Simulation summary

Al2Mg (Fd-3m) was studied in PBEsol, where its bulk modulus equals 65 GPa.
Within SevenNet-l3i5+D3(BJ) (machine-learned potential), BST50 (BaSrTi2O6) (Amm2) (+2.4% biaxial strain in the (001) plane, other dimensions held) is found to have a strain energy of 15.18 meV per atom and an average in-plane stress (tensile positive) of 7.599 GPa.
zinc metagermanate (ZnGeO3) (C2/c) (+3.6% uniaxial strain along [001], other dimensions held) was studied in PBE (remark: doubtful), where its mh* (harmonic average over directions) equals 4.942 m_0.
Within r2SCAN, TlPd5As (P4/mmm) (+2% uniaxial strain along [100]) is found to have a volume per atom of 16.6 Å3/atom.
Within PBEsol, ScLuSi2O7 (C2/c) is found to have a volume per atom of 12.0 Å3/atom.
In2Zn3Si3N8 (Pm) (-0.5% uniaxial strain along [100]) was studied in PBEsol, where its mh* (harmonic average over directions) equals 0.778 m_0, its strain energy equals 0.207 meV per atom and its σ (uniaxial, tension positive) equals -1.025 GPa.
TiLi3 (Pm-3m) was studied in MACE-MPA-0 (machine-learned potential), where its lowest optical phonon frequency at Γ (imaginary shown as negative) equals 164.0 1/cm.
Within PBEsol, nickel oxide (NiO) (P42/mmc) is found to have a lowest optical phonon frequency at Γ (imaginary shown as negative) of 216.3 1/cm.
Mo3VGe4Si4 (Imm2) was studied in MACE-MPA-0 (machine-learned potential), where its volume per atom equals 14.2 Å3/atom.
Within PBE+U, MnAg2LiO3 (P42/mnm) is found to have a volume per atom of 13.8 Å3/atom.
Within r2SCAN, TaTiO4 (Cmmm) is found to have a volume per atom of 11.2 Å3/atom.
CdBaF4 (R-3m) was studied in r2SCAN (remark: doubtful), where its mh* (harmonic average over directions) equals 3.443 m_0.
Mn5Nb5Si6 (P31m) (at 4 GPa) was studied in PBE, where its density of states within about 0.4 eV of the Fermi energy equals 0.795 states/eV per atom, its spin polarization near the Fermi level equals -6.05 % and its max. atomic spin moment ms equals 2.507 Bohr magnetons.
Within PBE, Pd2KO3 (R-3m) (+1% biaxial strain in the (0001) plane, other dimensions held) is found to have a strain energy of 1.680 meV per atom and an average in-plane stress (tensile positive) of 1.676 GPa.
CuIn2Te4 (I-4) was studied in PBE+rVV10L, where its density of states within about 0.2 eV of the Fermi energy equals 0.514 states/eV per atom.
InGa5N6 (P31m) (-1% biaxial strain in the (10-10) plane) was studied in PBEsol, where its CBM effective mass equals 0.15 m_0.
Within PBE, SnInAuPd3 (P3m1) is found to have a density of states within about 0.2 eV of the Fermi energy of 0.415 states/eV per atom, a Drude ħω_p (rms average over x, y and z) of 6.498 eV, a free-carrier plasma energy in the ab plane of 6.816 eV, an unscreened plasma frequency along c of 5.811 eV, an orientationally averaged ρλ figure of merit of 9.756 10⁻¹⁶ Ω m² and a ρ0λ within the basal plane of 9.122 10⁻¹⁶ Ω m².
NaAgF2 (R-3m) was studied in PBEsol, where its single-crystal elastic constant C11 equals 68.70 GPa, its single-crystal elastic constant C12 equals 44.25 GPa, its single-crystal elastic constant C13 equals 56.56 GPa, its single-crystal elastic constant C33 equals 104.5 GPa and its single-crystal elastic constant C44 equals -1.40 GPa.
Within PBEsol, TiSn3S4Se4 (P3m1) (remark: doubtful: it includes the strain energy of another functional's geometry) is found to have a formation energy per atom of -0.57 eV/atom.
Fe6Ca2SrAs6 (C2/m) was studied in PBE, where its volume per atom equals 17.1 Å3/atom.
Within r2SCAN, InAg3 (P-3m1) (+2.4% biaxial strain in the (0001) plane, other dimensions held) is found to have a lowest optical phonon frequency at Γ (imaginary shown as negative) of 43.15 1/cm.
h-MgO (P63/mmc) was studied in rigid-ion Morse (force field), where its energy relative to the rock-salt phase equals 94.59 meV per atom.
PbCaF4 (R-3m) (+2% biaxial strain in the (0001) plane) was studied in GW (G₀W₀@PBE), where its calculated Eg (direct) equals 7.369 eV.
Within r2SCAN, Hg2SnF6 (P-31m) is found to have a CBM effective mass of 0.44 m_0.